formula	symmetry	case	method	remark	result
cubic Laves phase YCo2	-	tantalum atom occupying an yttrium lattice site (Ta(Y)), 1 in 8	r2SCAN	-	a 7.110 Å; mean distance between the dopant and its 16 nearest neighbours 2.919 Å; relative variation of the volume per atom -2.757 %
NbW2Mo8	C2/m	(100) surface, 5.6 Å film	PET-OMat-S (machine-learned potential)	-	surface energy γ 3.35 J m⁻²
(100)-oriented Ba2Sc2Sb2P surface	I4/mmm	4.9 Å film	PBEsol	-	DOS within ~0.2 eV of EF 1.131 states/eV per atom
NaSrAs	F-43m	neutral strontium-site vacancy (V(Sr)), 24-atom cell, from the pure elements	SevenNet-0 (machine-learned potential)	-	E_f 2.84 eV
dichromium boride	-	(010) thin film, about 7 Å thick	HSE06	-	DOS within ~0.2 eV of EF 0.595 states/eV per atom
γ-molybdenum monocarbide	-	silicon atom occupying a carbon lattice site (Si(C)), 1 in 18	r2SCAN+SOC	doubtful: it includes the strain energy of another functional's geometry	ΔE_sub 2.79 eV
ScZrS	P4/nmm	-	SG4	doubtful: it includes the strain energy of another functional's geometry	heat of formation -1.22 eV/atom
cubic palladium diselenide	-	-	PBEsol	-	heat of formation -0.30 eV/atom